Within DFT-PBEsol, CuLiNaAs [Ama2] is found to have an average distance from Li to its 15 nearest neighbors of 3.157 Å.